* low-density amorphous InGaZnO4 (5.24 g/cm³), O atom (bonded to 1 In, 1 Ga and 1 Zn; 2.84 Å from the defect) at interstitial H (charge -1; as a hydroxyl; nearest metals Zn at 2.5 Å, In at 2.5 Å, In at 2.6 Å, Zn at 2.6 Å and In at 3.6 Å): LAK on r2SCAN geometries (remark: such values missed their lab check; a learned potential made the glass; metals trap two of the electrons, and in HSE06 such forms are almost never as stable as charge +1; includes a lasting rearrangement of the glass) ¹⁷O quadrupolar coupling constant C_Q 4.27 MHz
* SiO2 (amorphous, low density), one Xe atom, most favorable site in one cell, center to nearest glass atom 3.59 Å before insertion, shortest contact after insertion 3.61 Å for Xe–O: r2SCAN on r2SCAN+rVV10 geometries (remark: not checked against measurements; the glass is a bond-switching model) binding energy of the dissolved species in the host (free gas as zero, negative if bound) -0.11 eV
* gaseous NbMe3, name: trimethylniobium: binary-encounter-Bethe (BEB) theory on Hartree-Fock orbitals with an ωB97M-V threshold (remark: not checked against measurements; Hartree-Fock's electronic state may differ from DFT's) σ_ion (total, electron impact, 8 eV) 0.166 Å², σ_ion (total, electron impact, 10 eV) 0.542 Å², σ_ion (total, electron impact, 12 eV) 1.35 Å², σ_ion (total, electron impact, 15 eV) 2.99 Å², σ_ion (total, electron impact, 20 eV) 6.56 Å², σ_ion (total, electron impact, 30 eV) 11.0 Å²
* Ru(0001), with a quarter layer of O in hcp hollows (2×2), reaction Ru(tmm)(CO)3 → Ru(tmm)(CO)2* + CO* (Ru(tmm)(CO)3 = tricarbonyl(trimethylenemethane)ruthenium), 1.01 nm² cell, gas at 10 Pa: transition-state theory on rev-vdW-DF2//r2SCAN+rVV10 (remark: this method missed its lab check on sticking probabilities; the product can fall back, so it assumes a further step that takes 1 s) log10 of the net rate per site in s⁻¹ at 150 °C, ignoring competing reactions 1.7, log10 of the net rate per site in s⁻¹ at 250 °C, ignoring competing reactions 1.6, log10 of the net rate per site in s⁻¹ at 350 °C, ignoring competing reactions 1.4, log10 of the net rate per site in s⁻¹ at 450 °C, ignoring competing reactions 1.4